Relaxed structures from a DFT study of SiHCl2 adsorbed on Si-terminated NbSi2(10-12) precovered with 9.1 Cl per nm²

They can include metastable forms and reference structures, such as a clean host or a free molecule. Learned potentials proposed many of the starting structures, and made any amorphous part.

A slab (Cl16HNb27Si61), relaxed in rev-vdW-DF2 with the first 45 atoms held:
105
Lattice="14.3393 0 0 -4.658 10.7008 0 0 0 25" pbc="T T F"
Si 10.837 1.617 6
Si 6.56 2.243 6.037
Si -0.275 5.184 6
Si 9.787 5.81 6.037
Si 2.952 8.751 6
Si -1.325 9.377 6.037
Si 13.782 0.504 6.487
Si 2.67 4.071 6.487
Si 5.897 7.638 6.487
Nb 8.364 0.541 6.881
Si 4.105 1.081 6.863
Nb 11.592 4.108 6.881
Si 7.332 4.648 6.863
Nb 0.479 7.674 6.881
Si 10.559 8.215 6.863
Nb 0.284 2.986 7.313
Nb 3.511 6.553 7.313
Nb 6.738 10.12 7.313
Nb 1.702 0.082 7.744
Nb 4.929 3.648 7.744
Nb 8.156 7.215 7.744
Si 9.119 3.031 7.763
Si -1.993 6.598 7.763
Si 1.234 10.165 7.763
Si 12.238 1.901 8.138
Si 1.126 5.468 8.138
Si 4.353 9.035 8.138
Si 6.803 2.023 8.588
Si 2.526 2.649 8.626
Si 10.03 5.59 8.588
Si 5.753 6.216 8.626
Si -1.082 9.157 8.588
Si 8.981 9.783 8.626
Si 9.748 0.911 9.076
Si -1.364 4.478 9.076
Si 1.863 8.045 9.076
Nb 4.331 0.947 9.47
Si 0.071 1.487 9.451
Nb 7.558 4.514 9.47
Si 3.298 5.054 9.451
Nb 10.785 8.081 9.47
Si 6.525 8.621 9.451
Nb 10.589 3.393 9.901
Nb -0.523 6.96 9.901
Nb 2.704 10.526 9.901
Nb 12.006 0.498 10.293
Nb 0.89 4.065 10.303
Si 8.329 7.02 10.314
Nb 4.126 7.594 10.277
Si 5.083 3.443 10.369
Si -2.765 10.63 10.384
Si 8.215 2.282 10.671
Si 11.422 5.833 10.71
Si 0.325 9.428 10.696
Si 12.854 3.105 11.242
Si 1.721 6.643 11.214
Si 9.188 9.584 11.245
Si 4.96 10.216 11.221
Si 2.647 2.42 11.298
Si 6.003 5.983 11.253
Si -2.148 8.506 11.566
Si 5.673 1.3 11.702
Si 8.933 4.96 11.752
Nb 0.264 1.374 12.022
Nb 3.546 5.005 11.988
Si -0.754 5.416 12.017
Nb 6.774 8.517 11.998
Si 10.481 1.835 12.069
Si 2.482 9.014 12.102
Nb 9.847 7.35 12.406
Nb 3.39 0.088 12.632
Nb 6.572 3.697 12.563
Nb 7.955 0.895 12.798
Nb 0.027 7.986 12.805
Si 4.456 8.001 12.83
Si 12.285 0.324 12.86
Nb 11.247 4.407 12.984
Si 4.173 2.78 13.103
Si 1.259 4.859 13.206
Si 8.971 3.146 13.321
Si 7.55 6.496 13.296
Si -3.778 9.89 13.297
Si -2.209 6.857 13.462
Si 1.199 10.193 13.694
Si 12.676 2.421 13.968
Si 0.723 2.822 14.182
Cl 3.92 6.415 14.156
Si 6.253 9.43 14.262
Cl 6.712 2.148 14.707
Cl -1.414 9.037 14.698
Cl 3.438 1.595 14.801
Cl 6.629 5.206 14.753
Cl 0.949 6.589 14.755
Cl 9.281 0.034 14.88
Cl 9.16 7.057 14.864
Cl 9.73 3.798 15.166
Cl -2.123 5.651 15.258
Cl -4.372 10.087 15.315
Cl 1.504 9.884 15.758
Cl 12.311 1.808 15.997
Cl 6.703 8.837 16.179
Si 0.972 3.229 16.511
Cl 2.733 4.337 16.716
H -0.115 4.089 17.047
Cl 1.194 1.607 17.76

A slab (Cl16HNb27Si61), relaxed in rev-vdW-DF2 with the first 45 atoms held:
105
Lattice="14.3393 0 0 -4.658 10.7008 0 0 0 25" pbc="T T F"
Si 10.837 1.617 6
Si 6.56 2.243 6.037
Si -0.275 5.184 6
Si 9.787 5.81 6.037
Si 2.952 8.751 6
Si -1.325 9.377 6.037
Si 13.782 0.504 6.487
Si 2.67 4.071 6.487
Si 5.897 7.638 6.487
Nb 8.364 0.541 6.881
Si 4.105 1.081 6.863
Nb 11.592 4.108 6.881
Si 7.332 4.648 6.863
Nb 0.479 7.674 6.881
Si 10.559 8.215 6.863
Nb 0.284 2.986 7.313
Nb 3.511 6.553 7.313
Nb 6.738 10.12 7.313
Nb 1.702 0.082 7.744
Nb 4.929 3.648 7.744
Nb 8.156 7.215 7.744
Si 9.119 3.031 7.763
Si -1.993 6.598 7.763
Si 1.234 10.165 7.763
Si 12.238 1.901 8.138
Si 1.126 5.468 8.138
Si 4.353 9.035 8.138
Si 6.803 2.023 8.588
Si 2.526 2.649 8.626
Si 10.03 5.59 8.588
Si 5.753 6.216 8.626
Si -1.082 9.157 8.588
Si 8.981 9.783 8.626
Si 9.748 0.911 9.076
Si -1.364 4.478 9.076
Si 1.863 8.045 9.076
Nb 4.331 0.947 9.47
Si 0.071 1.487 9.451
Nb 7.558 4.514 9.47
Si 3.298 5.054 9.451
Nb 10.785 8.081 9.47
Si 6.525 8.621 9.451
Nb 10.589 3.393 9.901
Nb -0.523 6.96 9.901
Nb 2.704 10.526 9.901
Nb 12.014 0.485 10.325
Nb 0.899 4.062 10.289
Nb 4.125 7.594 10.274
Si -2.771 10.58 10.341
Si 5.106 3.432 10.364
Si 8.343 6.999 10.351
Si 8.208 2.292 10.713
Si 11.411 5.863 10.68
Si 0.32 9.425 10.693
Si 2.711 2.436 11.167
Si 5.928 5.926 11.209
Si 1.729 6.636 11.212
Si 9.231 9.546 11.225
Si 4.935 10.256 11.249
Si 12.87 3.081 11.316
Si 5.705 1.3 11.617
Si 8.895 4.86 11.681
Si -2.203 8.485 11.77
Nb 3.534 4.938 12.014
Si -0.783 5.412 12.031
Nb 6.757 8.539 11.973
Nb 0.314 1.362 12.057
Si 10.394 1.895 12.115
Si 2.471 9.054 12.126
Nb 3.416 0.19 12.451
Nb 6.599 3.667 12.621
Nb 9.793 7.268 12.56
Nb 7.887 0.927 12.847
Nb 11.152 4.527 12.826
Nb 0.094 7.962 12.796
Si 4.436 8.019 12.795
Si 12.087 0.423 12.939
Si 7.403 6.346 13.081
Si 4.089 2.662 13.156
Si 1.206 5.071 13.19
Si -3.612 9.984 13.275
Si -2.115 6.773 13.562
Si 9.109 3.103 13.701
Si 1.057 10.228 13.667
Si 1.746 2.876 13.914
Cl 3.98 6.404 14.116
Si 6.168 9.394 14.249
Si 13.533 1.771 14.286
Cl 6.413 2.105 14.682
Cl 9.809 5.727 14.66
Cl 9.544 8.815 14.67
Cl 6.695 5.239 14.786
Cl 1.058 6.616 14.822
Cl 12.514 3.606 14.874
Cl -2.045 10.37 14.866
Cl 4.428 10.507 14.916
Cl -1.924 7.188 15.615
Cl 1.175 9.857 15.748
Cl 9.343 2.891 15.79
Cl 6.664 8.702 16.137
Cl 13.668 1.001 16.212
Si 2.01 3.17 16.308
Cl 3.659 4.413 16.531
H 0.843 3.882 16.9
Cl 2.449 1.571 17.537

A slab (Cl16HNb27Si61), relaxed in rev-vdW-DF2 with the first 45 atoms held:
105
Lattice="14.3393 0 0 -4.658 10.7008 0 0 0 25" pbc="T T F"
Si 10.837 1.617 6
Si 6.56 2.243 6.037
Si -0.275 5.184 6
Si 9.787 5.81 6.037
Si 2.952 8.751 6
Si -1.325 9.377 6.037
Si 13.782 0.504 6.487
Si 2.67 4.071 6.487
Si 5.897 7.638 6.487
Nb 8.364 0.541 6.881
Si 4.105 1.081 6.863
Nb 11.592 4.108 6.881
Si 7.332 4.648 6.863
Nb 0.479 7.674 6.881
Si 10.559 8.215 6.863
Nb 0.284 2.986 7.313
Nb 3.511 6.553 7.313
Nb 6.738 10.12 7.313
Nb 1.702 0.082 7.744
Nb 4.929 3.648 7.744
Nb 8.156 7.215 7.744
Si 9.119 3.031 7.763
Si -1.993 6.598 7.763
Si 1.234 10.165 7.763
Si 12.238 1.901 8.138
Si 1.126 5.468 8.138
Si 4.353 9.035 8.138
Si 6.803 2.023 8.588
Si 2.526 2.649 8.626
Si 10.03 5.59 8.588
Si 5.753 6.216 8.626
Si -1.082 9.157 8.588
Si 8.981 9.783 8.626
Si 9.748 0.911 9.076
Si -1.364 4.478 9.076
Si 1.863 8.045 9.076
Nb 4.331 0.947 9.47
Si 0.071 1.487 9.451
Nb 7.558 4.514 9.47
Si 3.298 5.054 9.451
Nb 10.785 8.081 9.47
Si 6.525 8.621 9.451
Nb 10.589 3.393 9.901
Nb -0.523 6.96 9.901
Nb 2.704 10.526 9.901
Nb 12.003 0.48 10.282
Nb 0.896 4.075 10.307
Si 8.335 7.012 10.319
Nb 4.123 7.59 10.275
Si 5.092 3.448 10.37
Si -2.762 10.599 10.389
Si 8.211 2.28 10.677
Si 11.432 5.873 10.678
Si 0.309 9.424 10.709
Si 12.882 3.08 11.183
Si 1.709 6.645 11.222
Si 4.957 10.22 11.23
Si 2.641 2.424 11.296
Si 6.006 5.98 11.256
Si 9.189 9.574 11.261
Si -2.187 8.444 11.649
Si 5.673 1.305 11.698
Si 8.886 4.937 11.733
Nb 0.264 1.371 12.023
Nb 3.556 5.015 11.98
Nb 6.77 8.511 11.988
Si 10.462 1.827 12.083
Si -0.771 5.414 12.066
Si 2.475 9.006 12.106
Nb 9.857 7.309 12.415
Nb 3.395 0.1 12.624
Nb 6.571 3.684 12.579
Nb 7.952 0.91 12.816
Nb 11.183 4.378 12.752
Nb 0.011 7.999 12.83
Si 4.461 8.005 12.831
Si 12.287 0.348 12.854
Si 4.174 2.793 13.096
Si 1.286 4.87 13.214
Si 7.55 6.506 13.307
Si -3.758 9.894 13.307
Si 8.987 3.157 13.364
Si -2.202 6.642 13.648
Si 1.212 10.195 13.704
Si 12.693 2.534 13.889
Si 0.739 2.829 14.178
Cl 3.939 6.415 14.156
Si 6.281 9.472 14.254
Cl -1.386 9.19 14.648
Cl 6.676 2.136 14.729
Cl 0.969 6.563 14.747
Cl 3.419 1.651 14.794
Cl 6.649 5.196 14.76
Cl 9.274 0.029 14.882
Cl 9.128 7.117 14.852
Cl 9.89 3.985 15.085
Cl -4.361 10.1 15.318
Cl -2.129 6.314 15.74
Cl 1.531 9.852 15.76
Cl 12.282 1.856 15.895
Cl 6.731 8.89 16.177
Si 0.899 3.252 16.514
Cl 2.666 4.34 16.759
H -0.201 4.12 17.006
Cl 1.079 1.629 17.771

A slab (Cl14Nb27Si60), relaxed in rev-vdW-DF2 with the first 45 atoms held:
101
Lattice="14.3393 0 0 -4.658 10.7008 0 0 0 25" pbc="T T F"
Si 10.837 1.617 6
Si 6.56 2.243 6.037
Si -0.275 5.184 6
Si 9.787 5.81 6.037
Si 2.952 8.751 6
Si -1.325 9.377 6.037
Si 13.782 0.504 6.487
Si 2.67 4.071 6.487
Si 5.897 7.638 6.487
Nb 8.364 0.541 6.881
Si 4.105 1.081 6.863
Nb 11.592 4.108 6.881
Si 7.332 4.648 6.863
Nb 0.479 7.674 6.881
Si 10.559 8.215 6.863
Nb 0.284 2.986 7.313
Nb 3.511 6.553 7.313
Nb 6.738 10.12 7.313
Nb 1.702 0.082 7.744
Nb 4.929 3.648 7.744
Nb 8.156 7.215 7.744
Si 9.119 3.031 7.763
Si -1.993 6.598 7.763
Si 1.234 10.165 7.763
Si 12.238 1.901 8.138
Si 1.126 5.468 8.138
Si 4.353 9.035 8.138
Si 6.803 2.023 8.588
Si 2.526 2.649 8.626
Si 10.03 5.59 8.588
Si 5.753 6.216 8.626
Si -1.082 9.157 8.588
Si 8.981 9.783 8.626
Si 9.748 0.911 9.076
Si -1.364 4.478 9.076
Si 1.863 8.045 9.076
Nb 4.331 0.947 9.47
Si 0.071 1.487 9.451
Nb 7.558 4.514 9.47
Si 3.298 5.054 9.451
Nb 10.785 8.081 9.47
Si 6.525 8.621 9.451
Nb 10.589 3.393 9.901
Nb -0.523 6.96 9.901
Nb 2.704 10.526 9.901
Nb 12.011 0.481 10.326
Si 8.334 6.999 10.347
Nb 4.12 7.588 10.283
Si -2.775 10.588 10.335
Si 5.117 3.428 10.369
Nb 0.914 4.065 10.362
Si 8.205 2.289 10.716
Si 11.414 5.858 10.669
Si 0.304 9.421 10.717
Si 2.771 2.403 11.102
Si 5.942 5.937 11.206
Si 1.735 6.685 11.209
Si 9.224 9.54 11.229
Si 12.847 3.079 11.304
Si 4.932 10.256 11.254
Si 5.71 1.293 11.619
Si 8.902 4.871 11.695
Si -2.214 8.531 11.752
Nb 0.266 1.357 12.005
Nb 3.53 4.958 11.998
Si -0.756 5.409 12.019
Nb 6.748 8.545 11.977
Si 10.395 1.885 12.111
Si 2.443 9.057 12.145
Nb 3.397 0.224 12.476
Nb 9.773 7.291 12.539
Nb 6.595 3.679 12.615
Nb 11.162 4.514 12.822
Si 4.427 8.005 12.811
Nb 7.879 0.922 12.854
Nb 0.072 7.973 12.864
Si 12.091 0.452 12.968
Si 7.412 6.362 13.087
Si 4.09 2.689 13.152
Si 1.669 3.223 13.231
Si 1.228 5.447 13.266
Si -3.599 10.08 13.309
Si -2.194 6.773 13.377
Si 9.113 3.095 13.686
Si 0.998 10.252 13.729
Cl 4.082 6.328 14.143
Si 6.188 9.428 14.247
Si -0.716 1.81 14.26
Cl 6.434 2.131 14.673
Cl 9.961 5.814 14.721
Cl 9.61 8.877 14.679
Cl 6.812 5.24 14.817
Cl 2.55 0.069 14.941
Cl 12.542 3.612 14.853
Cl 4.417 10.502 14.919
Cl 1.251 6.755 14.995
Cl -1.604 7.678 15.175
Cl 9.354 2.922 15.777
Cl 1.173 9.993 15.83
Cl 6.723 8.782 16.144
Cl -0.4 1.17 16.206
